First-principles data

## amorphous SiO_x network with stoichiometry x = 1.5 (represented by Si44O66), one H2 molecule, guest stationary in the most stable position of one cell, its centre 3.02 Å from the nearest atom of the empty glass, nearest guest–host pair H–O at 2.67 Å
r2SCAN+rVV10 results
remark: the glass is a bond-switching model
harmonic wavenumber of the guest with the glass held still (highest mode): 4340 cm-1
harmonic wavenumber of the guest with the glass held still (2nd highest mode): 300 cm-1
harmonic wavenumber of the guest with the glass held still (3rd highest mode): 220 cm-1
harmonic wavenumber of the guest with the glass held still (4th highest mode): 190 cm-1
harmonic wavenumber of the guest with the glass held still (5th highest mode): 140 cm-1

## amorphous SiOCN with 11% H (modelled as Si40O40N18C10H14), one He atom, at one cell's bottleneck, in a ring of 8 Si, 1 C, 2 N and 5 O atoms, centred 2.13 Å from the nearest atom of the undisturbed glass, closest contact He to H 2.19 Å, at the transition state
r2SCAN+rVV10 results
remark: the glass is a bond-switching model
harmonic wavenumber of the guest with the glass held still (highest mode): 230 cm-1
harmonic wavenumber of the guest with the glass held still (2nd highest mode): 220 cm-1

## a-SiN:H ([H] = 20 at.%, cell composition Si44N62H26), one NH3 molecule, at one cell's bottleneck, in a ring of 7 Si and 7 N atoms, centred 1.45 Å from the nearest atom of the undisturbed glass, closest contact H to H 1.67 Å, at the transition state
r2SCAN+rVV10 results
remark: the glass is a bond-switching model; bonds of the glass change; for the intact gas, which may also react with the glass; a lower path may be missing
harmonic wavenumber of the guest with the glass held still (highest mode): 3620 cm-1
harmonic wavenumber of the guest with the glass held still (2nd highest mode): 3530 cm-1
harmonic wavenumber of the guest with the glass held still (3rd highest mode): 3410 cm-1
harmonic wavenumber of the guest with the glass held still (4th highest mode): 1680 cm-1
harmonic wavenumber of the guest with the glass held still (5th highest mode): 1600 cm-1
harmonic wavenumber of the guest with the glass held still (6th highest mode): 1180 cm-1

## normal-density amorphous SiO2 generated by bond switching, one NH3 molecule, migration bottleneck of one amorphous cell, 8 Si and 8 O in the ring, nearest atom of the unperturbed glass 1.9 Å from the centre, shortest contact N···Si = 2.04 Å, at the saddle point
r2SCAN+rVV10 results
remark: the glass is a bond-switching model
harmonic wavenumber of the guest with the glass held still (7th highest mode): 800 cm-1
harmonic wavenumber of the guest with the glass held still (8th highest mode): 680 cm-1
harmonic wavenumber of the guest with the glass held still (9th highest mode): 370 cm-1
harmonic wavenumber of the guest with the glass held still (10th highest mode): 300 cm-1
harmonic wavenumber of the guest with the glass held still (11th highest mode): 170 cm-1

## porous organosilicate glass (SiCOH) with two methyl groups to three Si (modelled as Si27C18O45H54), one HF molecule, at one cell's lowest site, centred 2.67 Å from the nearest atom of the undisturbed glass, closest contact H to O 1.63 Å, at rest
r2SCAN+rVV10 results
remark: the glass is a bond-switching model
harmonic wavenumber of the guest with the glass held still (highest mode): 3390 cm-1
harmonic wavenumber of the guest with the glass held still (2nd highest mode): 860 cm-1
harmonic wavenumber of the guest with the glass held still (3rd highest mode): 720 cm-1
harmonic wavenumber of the guest with the glass held still (4th highest mode): 190 cm-1
harmonic wavenumber of the guest with the glass held still (5th highest mode): 70 cm-1
harmonic wavenumber of the guest with the glass held still (6th highest mode): 40 cm-1

## Si2N2O glass, one Ne atom, guest stationary in the most stable position of one cell, its centre 3.19 Å from the nearest atom of the empty glass, nearest guest–host pair Ne–O at 3.19 Å
r2SCAN+rVV10 results
remark: a learned potential made the glass
harmonic wavenumber of the guest with the glass held still (highest mode): 70 cm-1
harmonic wavenumber of the guest with the glass held still (2nd highest mode): 40 cm-1
harmonic wavenumber of the guest with the glass held still (3rd highest mode): 30 cm-1

## hydrogenated amorphous silicon carbonitride (SiCN:H) with 39% H (modelled as Si36N22C28H54), one HF molecule, at one cell's lowest site, centred 1.75 Å from the nearest atom of the undisturbed glass, closest contact H to N 1.49 Å, at rest
r2SCAN+rVV10 results
remark: the glass is a bond-switching model; for the intact gas, which may also react with the glass
harmonic wavenumber of the guest with the glass held still (highest mode): 2220 cm-1
harmonic wavenumber of the guest with the glass held still (2nd highest mode): 1150 cm-1
harmonic wavenumber of the guest with the glass held still (3rd highest mode): 1040 cm-1
harmonic wavenumber of the guest with the glass held still (4th highest mode): 290 cm-1
harmonic wavenumber of the guest with the glass held still (5th highest mode): 170 cm-1
harmonic wavenumber of the guest with the glass held still (6th highest mode): 70 cm-1

## OSG network (SiCOH) of composition Si30C10O55H30 with a third as many CH3 groups as silicon atoms, one Kr atom, at the saddle point of the hop through one cell's limiting aperture, centered 1.52 Å from the closest atom of the undeformed glass, nearest contact Kr–H 2.78 Å
r2SCAN+rVV10 results
remark: the glass is a bond-switching model
harmonic wavenumber of the guest with the glass held still (highest mode): 100 cm-1
harmonic wavenumber of the guest with the glass held still (2nd highest mode): 40 cm-1

## PSG with a 1:8 P:Si atomic ratio (modeled as Si32P4O74), one CH4 molecule, transition state for passage through the bottleneck of one cell (ring of 7 Si, 2 P and 9 O), centred 1.8 Å from the nearest atom of the undeformed glass, tightest contact H to O at 2.02 Å
r2SCAN+rVV10 results
remark: the glass is a bond-switching model
harmonic wavenumber of the guest with the glass held still (13th highest mode): 300 cm-1
harmonic wavenumber of the guest with the glass held still (14th highest mode): 270 cm-1

## Si4O5N2 glass, one CH4 molecule, guest stationary in the most stable position of one cell, its centre 3.21 Å from the nearest atom of the empty glass, nearest guest–host pair H–O at 2.49 Å
r2SCAN+rVV10 results
remark: a learned potential made the glass
harmonic wavenumber of the guest with the glass held still (13th highest mode): 130 cm-1

## H-free amorphous silicon oxycarbide with 9 at.% C (Si42C10O64 model), one Ar atom, guest stationary in the most stable position of one cell, its centre 3.33 Å from the nearest atom of the empty glass, nearest guest–host pair Ar–O at 3.33 Å
r2SCAN+rVV10 results
remark: the glass is a bond-switching model
harmonic wavenumber of the guest with the glass held still (highest mode): 70 cm-1
harmonic wavenumber of the guest with the glass held still (2nd highest mode): 40 cm-1
harmonic wavenumber of the guest with the glass held still (3rd highest mode): 30 cm-1

## H12Si108 model of a-Si:H with 10% H, one NH3 molecule, at one cell's bottleneck, in a ring of 12 Si atoms, centred 2.25 Å from the nearest atom of the undisturbed glass, closest contact H to H 1.79 Å, at the transition state
r2SCAN+rVV10 results
remark: a learned potential made the glass; bonds of the glass change; for the intact gas, which may also react with the glass; another electronic state may be lower; a lower path may be missing
harmonic wavenumber of the guest with the glass held still (7th highest mode): 590 cm-1
harmonic wavenumber of the guest with the glass held still (8th highest mode): 500 cm-1
harmonic wavenumber of the guest with the glass held still (9th highest mode): 370 cm-1
harmonic wavenumber of the guest with the glass held still (10th highest mode): 310 cm-1
harmonic wavenumber of the guest with the glass held still (11th highest mode): 250 cm-1

## 7 at.% F-doped silica glass (SiOF) modeled as Si36F8O68, one N2 molecule, bottleneck in one amorphous cell, ringed by 9 Si and 9 O atoms, centred 1.68 Å from the closest atom of the unperturbed matrix, shortest contact d(N–F) = 2.48 Å, at the TS
r2SCAN+rVV10 results
remark: the glass is a bond-switching model
harmonic wavenumber of the guest with the glass held still (highest mode): 2490 cm-1
harmonic wavenumber of the guest with the glass held still (2nd highest mode): 280 cm-1
harmonic wavenumber of the guest with the glass held still (3rd highest mode): 260 cm-1
harmonic wavenumber of the guest with the glass held still (4th highest mode): 180 cm-1
harmonic wavenumber of the guest with the glass held still (5th highest mode): 130 cm-1

## Si40C44H60 model of a-SiC:H at 42 at% H, one NH3 molecule, at one cell's bottleneck, in a ring of 9 Si and 9 C atoms, centred 1.63 Å from the nearest atom of the undisturbed glass, closest contact H to H 1.81 Å, at the transition state
r2SCAN+rVV10 results
remark: the glass is a bond-switching model
harmonic wavenumber of the guest with the glass held still (7th highest mode): 760 cm-1
harmonic wavenumber of the guest with the glass held still (8th highest mode): 630 cm-1
harmonic wavenumber of the guest with the glass held still (9th highest mode): 390 cm-1
harmonic wavenumber of the guest with the glass held still (10th highest mode): 370 cm-1
harmonic wavenumber of the guest with the glass held still (11th highest mode): 260 cm-1

## hydrogenated a-SiCN containing 21 atom % H (Si46N32C26H28 supercell), one CO2 molecule, guest stationary in the most stable position of one cell, its centre 1.59 Å from the nearest atom of the empty glass, nearest guest–host pair O–H at 1.94 Å
r2SCAN+rVV10 results
remark: the glass is a bond-switching model; for the intact gas, which may also react with the glass
harmonic wavenumber of the guest with the glass held still (7th highest mode): 140 cm-1
harmonic wavenumber of the guest with the glass held still (8th highest mode): 120 cm-1
harmonic wavenumber of the guest with the glass held still (9th highest mode): 70 cm-1

## amorphous Y2O3, one H2O molecule, at one cell's lowest site, centred 2.45 Å from the nearest atom of the undisturbed glass, closest contact H to O 1.54 Å, at rest
r2SCAN+rVV10 results
remark: a learned potential made the glass; for the intact gas, which may also react with the glass
harmonic wavenumber of the guest with the glass held still (7th highest mode): 370 cm-1
harmonic wavenumber of the guest with the glass held still (8th highest mode): 330 cm-1
harmonic wavenumber of the guest with the glass held still (9th highest mode): 190 cm-1

## amorphous SiO2 with one OH group to six Si (modelled as Si36O75H6), one CO2 molecule, at one cell's lowest site, centred 2.92 Å from the nearest atom of the undisturbed glass, closest contact O to H 2.23 Å, at rest
r2SCAN+rVV10 results
remark: the glass is a bond-switching model
harmonic wavenumber of the guest with the glass held still (highest mode): 2410 cm-1
harmonic wavenumber of the guest with the glass held still (2nd highest mode): 1350 cm-1
harmonic wavenumber of the guest with the glass held still (3rd highest mode): 640 cm-1
harmonic wavenumber of the guest with the glass held still (4th highest mode): 630 cm-1
harmonic wavenumber of the guest with the glass held still (5th highest mode): 130 cm-1
harmonic wavenumber of the guest with the glass held still (6th highest mode): 110 cm-1

## borophosphosilicate glass (Si28B6P4O75, B:P:Si = 3:2:14), one Kr atom, transition state for passage through the bottleneck of one cell (ring of 5 Si, 2 B and 7 O), centred 2.01 Å from the nearest atom of the undeformed glass, tightest contact Kr to O at 2.63 Å
r2SCAN+rVV10 results
remark: the glass is a bond-switching model; bonds of the glass change; counted from a lower form of the glass
harmonic wavenumber of the guest with the glass held still (highest mode): 210 cm-1
harmonic wavenumber of the guest with the glass held still (2nd highest mode): 150 cm-1

## TiO2 glass, one H2O molecule, guest stationary in the most stable position of one cell, its centre 2.39 Å from the nearest atom of the empty glass, nearest guest–host pair H–O at 1.56 Å
r2SCAN+rVV10 results
remark: a learned potential made the glass; for the intact gas, which may also react with the glass
harmonic wavenumber of the guest with the glass held still (highest mode): 3610 cm-1
harmonic wavenumber of the guest with the glass held still (2nd highest mode): 3020 cm-1
harmonic wavenumber of the guest with the glass held still (3rd highest mode): 1610 cm-1
harmonic wavenumber of the guest with the glass held still (4th highest mode): 880 cm-1
harmonic wavenumber of the guest with the glass held still (5th highest mode): 720 cm-1
harmonic wavenumber of the guest with the glass held still (6th highest mode): 600 cm-1

## Ga2O3 glass, one H2O molecule, guest stationary in the most stable position of one cell, its centre 2.3 Å from the nearest atom of the empty glass, nearest guest–host pair H–O at 1.68 Å
r2SCAN+rVV10 results
remark: a learned potential made the glass; for the intact gas, which may also react with the glass
harmonic wavenumber of the guest with the glass held still (7th highest mode): 300 cm-1
harmonic wavenumber of the guest with the glass held still (8th highest mode): 290 cm-1
harmonic wavenumber of the guest with the glass held still (9th highest mode): 230 cm-1

## HfSiO4 glass, one H2O molecule, guest stationary in the most stable position of one cell, its centre 2.01 Å from the nearest atom of the empty glass, nearest guest–host pair H–O at 1.41 Å
r2SCAN+rVV10 results
remark: a learned potential made the glass; bonds of the glass change; for the intact gas, which may also react with the glass
harmonic wavenumber of the guest with the glass held still (7th highest mode): 450 cm-1
harmonic wavenumber of the guest with the glass held still (8th highest mode): 350 cm-1
harmonic wavenumber of the guest with the glass held still (9th highest mode): 200 cm-1

## Si22C22O33H66 model of organosilicate glass (SiCOH) with a methyl-to-silicon ratio of 1, one CH4 molecule, static, min.-energy site, 1 cell, d(center–nearest atom) = 2.1 Å in pristine glass, min. contact d(H···H) = 2.43 Å
r2SCAN+rVV10 results
remark: the glass is a bond-switching model
harmonic wavenumber of the guest with the glass held still (highest mode): 3140 cm-1
harmonic wavenumber of the guest with the glass held still (2nd highest mode): 3120 cm-1
harmonic wavenumber of the guest with the glass held still (3rd highest mode): 3110 cm-1
harmonic wavenumber of the guest with the glass held still (4th highest mode): 3000 cm-1
harmonic wavenumber of the guest with the glass held still (5th highest mode): 1550 cm-1
harmonic wavenumber of the guest with the glass held still (6th highest mode): 1540 cm-1

## Si32C16O48H32 supercell representing OSG (SiCOH) with one CH2 bridge per three oxygen bridges, one Cl2 molecule, TS structure at the bottleneck window of one cell, a ring made up of 8 Si, 1 C and 7 O, centered 1.9 Å from the nearest atom of the guest-free glass, shortest contact r(Cl···H) = 2.37 Å
r2SCAN+rVV10 results
remark: the glass is a bond-switching model; for the intact gas, which may also react with the glass; one of the path's saddles is unconfirmed, so the barrier may be too low
harmonic wavenumber of the guest with the glass held still (highest mode): 560 cm-1
harmonic wavenumber of the guest with the glass held still (2nd highest mode): 270 cm-1
harmonic wavenumber of the guest with the glass held still (3rd highest mode): 250 cm-1
harmonic wavenumber of the guest with the glass held still (4th highest mode): 170 cm-1
harmonic wavenumber of the guest with the glass held still (5th highest mode): 150 cm-1

## sp²-bonded amorphous BN, one HCl molecule, guest stationary in the most stable position of one cell, its centre 3.07 Å from the nearest atom of the empty glass, nearest guest–host pair H–N at 1.77 Å
r2SCAN+rVV10 results
remark: the glass is a bond-switching model; for the intact gas, which may also react with the glass
harmonic wavenumber of the guest with the glass held still (highest mode): 1940 cm-1
harmonic wavenumber of the guest with the glass held still (2nd highest mode): 800 cm-1
harmonic wavenumber of the guest with the glass held still (3rd highest mode): 760 cm-1
harmonic wavenumber of the guest with the glass held still (4th highest mode): 150 cm-1
harmonic wavenumber of the guest with the glass held still (5th highest mode): 130 cm-1
harmonic wavenumber of the guest with the glass held still (6th highest mode): 60 cm-1

## AlN glass, one Kr atom, migration bottleneck of one amorphous cell, 6 Al and 6 N in the ring, nearest atom of the unperturbed glass 1.61 Å from the centre, shortest contact Kr···Al = 2.47 Å, at the saddle point
r2SCAN+rVV10 results
remark: a learned potential made the glass; bonds of the glass change; a lower path may be missing
harmonic wavenumber of the guest with the glass held still (highest mode): 220 cm-1
harmonic wavenumber of the guest with the glass held still (2nd highest mode): 200 cm-1